Simulation summary

Formula & Symmetry & Case & Theory & Remark & Result \\
\hline
the gas-phase ion-pair formation e⁻ + TiCl(NH2)2 → TiCl(NH2)⁺ + NH2⁻ + e⁻ & - & - & CCSD(T)//ωB97X-D3(BJ) & not checked against measurements & minimum energy thermochemically required for the reaction at 0 K 10.63 eV \\
amorphous In-Zn mixed oxide with a molar In-to-Zn ratio of 1:5 & - & Zn atom (bonded to 5 O; 3.56 Å from the defect) at an O vacancy holding one H (charge -1; as H on metal; the missing O was bonded to 4 Zn; nearest metals Zn at 1.8 Å, Zn at 1.9 Å, Zn at 2.4 Å, Zn at 2.6 Å and Zn at 3.2 Å) & HSE06 on r²SCAN geometries & such values missed their lab check; a learned potential made the glass; it may ionize in a larger cell; metals trap two of the electrons, and in HSE06 such forms are almost never as stable as charge +1 & QCC C_Q for Zn-67 20.0 MHz \\
a Ga vacancy with added H near the interface of amorphous SiO2 on amorphous InGaZnO4 (model 2) & - & 2.4 Å into the amorphous InGaZnO4 from interface 1 & HSE06 & one site in one model; a metastable level; includes a wider rearrangement of the stack; its depth differs with its charge; this method missed its lab check & E$_t$ − E$_v$ (-1/-2), a-InGaZnO$_4$ 1.34 eV \\
reaction RuCp(CO)2* → RuCp(CO)* + CO* on Ru(10-15) & - & - & harmonic transition-state theory on RPBE//rev-vdW-DF2 & - & log10 k$_{fwd}$ (s⁻¹) at 200 °C 11.3; log10 k$_{fwd}$ (s⁻¹) at 300 °C 11.5; log10 k$_{fwd}$ (s⁻¹) at 400 °C 11.7; common logarithm of the rate constant of the back reaction in s⁻¹ per site, at 300 °C and unit coverages 8.9 \\
the first transition state in the aqueous cleavage of the Ga-O bond of Ga(OH)F(H2O)-OGa(OH)2(H2O) (a cluster model of Ga2O3) by F⁻ & - & 3 further explicit waters, etchant at 1 mol/L, a path on which the metal first binds the new group; at this point: Ga-F forms and H transfer & ωB97M-V/SMD//B3LYP-D4 & - & Wiberg index of the scissile Ga–O bond to the leaving group 0.46; central Ga atomic charge (IAO) 1.39 e; partial charge on the leaving oxygen from intrinsic atomic orbital analysis -0.82 e; WBI of the forming Ga–F bond 0.09 \\
(120) twin interface in monoclinic HfO$_2$ & - & - & HSE06 & not checked against measurements; a lower structure may exist & σ$_{GB}$ (grain boundary energy) 1.538 J/m^2 \\
fully strained (unrelaxed in-plane) epitaxial Nb layer on Al(110) & - & - & rev-vdW-DF2 & the same calculation in r2SCAN+rVV10 missed its lab check on wetting & wetting energy per atom for monolayer 1 (relative to unstrained bulk metal, negative if wetting is favorable) 0.91 eV; formation energy per atom of monolayer 2 relative to the unstrained bulk metal 0.12 eV; formation energy per atom of monolayer 3 relative to the unstrained bulk metal 0.15 eV; change in surface energy on adding the first monolayer, relative to the bulk metal 1.26 J/m^2; energy cost per atom of placing the first monolayer in the second layer, with the substrate's top layer above it -1.37 eV \\
gas-phase dissociation GeHEt → GeH + C2H5 & - & - & ωB97M-V//ωB97X-D3(BJ) & not checked against measurements & 0 K bond dissociation energy 2.52 eV \\
amorphous Si$_2$N$_2$O surface model with NH$_2$, OH and NH groups at respective areal densities of 1.7, 3.4 and 3.4 nm⁻² & - & Mo(CO)6 adsorbed, A = 1.18 nm², P = 10 Pa & transition-state theory on HSE06-D3(BJ)//r²SCAN+rVV10 & not checked against measurements; one patch of a glass that a learned potential made; the slab has a lower form & log10 of the equilibrium fractional coverage by the intact molecule at 250 °C, ignoring reactions -7.1 \\
otherwise H-terminated Si(110) & - & reaction Ge2H6(g) → GeH3* + GeH3* (dissociative adsorption; GeH3 goes to the Si atom and GeH3 to the Ge atom) at two bonded surface atoms (bare Si and bare Ge), 1.25 nm² simulation cell & HSE06-D3(BJ)//r²SCAN+rVV10 with a CCSD(T) cluster correction & not checked against measurements; other bonds change too; the product isn't quite the equation's & reaction energy from separated reactants to product -0.99 eV \\
wurtzite GaN & P63mc & B on N's site, charge +4, B relaxed off the site, like an interstitial beside a vacancy, no free-carrier scattering, 1e20 defects/cm³ & HSE06 (partly with r²SCAN force constants) + T-matrix and Boltzmann transport & the same calculation in r2SCAN missed its lab check on dopants that give free carriers; the defect's scattering is probably a little low; from a small supercell, whose images affect the defect strongly; the force constants are rough & mean phonon relaxation rate due to defect scattering at 1 THz 0.72 ns⁻¹; mean phonon relaxation rate due to defect scattering at 1.5 THz 6.4 ns⁻¹; mean phonon relaxation rate due to defect scattering at 2 THz 87 ns⁻¹; mean phonon relaxation rate due to defect scattering at 3 THz 230 ns⁻¹; mean phonon relaxation rate due to defect scattering at 4 THz 140 ns⁻¹; mean phonon relaxation rate due to defect scattering at 6 THz 180 ns⁻¹ \\
Ta at the Σ7 (321)[-111] symmetric tilt grain boundary in bcc Mo & - & substituting for Mo, 5.38 solute atoms per nm² & LAK + Landauer transport & the same calculation in r2SCAN missed its lab check on pure metals' clean boundaries; the solute changed the boundary's structure; may not be converged & impurity-induced excess boundary resistance (resistance × area) 0.135 fΩ m²; specific resistance 0.937 fΩ m²; mean electron reflectance 51.8 %; areal Landauer conductance 0.5529 ×10¹⁵ S/m² \\
(110) boundary between ferroelectric domains with polarizations 180° apart in tetragonal PbTiO$_3$ & - & with a and b clamped to SrTiO3 & r2SCAN & the same calculation in r2SCAN+rVV10 missed its lab check & domain-wall width, defined as 2ξ of the fitted tanh profile 2.5 angstrom \\
bare Mo(110) versus amorphous Si3N4 with 4.3 NH2 and 4.3 NH per nm² & - & initial uptake of bis(acetylacetonato)dioxomolybdenum after the inhibitor aniline (100 Pa; a full layer wherever it stays), precursor at 10 Pa & transition-state theory on r²SCAN+rVV10 (no better than guessing on published processes) & this method missed its lab check on sticking probabilities; first steps on ideal surfaces, not a film's selectivity; one patch of a glass that a learned potential made; the limits are for a further step that takes 1 s or no time; the slab has a lower form; this approach missed its lab check on selectivity; uptake on Mo(110) is rough; uptake on Si3N4 may be too low & lower bound on the base-10 logarithm of the uptake rate on Mo(110) relative to Si$_3$N$_4$ at 350 °C -5.0; upper bound for the uptake rate on Mo(110) relative to that on Si$_3$N$_4$, as log10, at 350 °C -3.4 \\
a shorted capacitor of wurtzite Al0.67Sc0.33N (0001) between Al(111) electrodes & - & 8 cation planes thick, ordered alloy with zigzag chains of the rarer cation, fcc Al strained to fit the film, abrupt single-domain model, with 1/3 F added for each outermost cation at its top interface, polarized toward the top interface & PBEsol on r²SCAN+rVV10 geometries & not checked against measurements; an electrode reconstructed & out-of-plane electric field E$_{film}$ (negative if opposed to the polarization P) -0.5 MV/cm \\
monoclinic (P21/c) ZrO2 with Be on 9.38% of the cation sites and compensating vacancies on 4.69% of the O sites & - & stress-free, one quasi-random Zr29Be3O61 cell & HSE06 & - & mean strain-clamped static permittivity, electronic plus ionic 17.9; lowest eigenvalue of the clamped static dielectric tensor 16.0; middle principal static relative permittivity at fixed strain 18.6; ε$_{max}$^S (static, largest principal value) 19.2 \\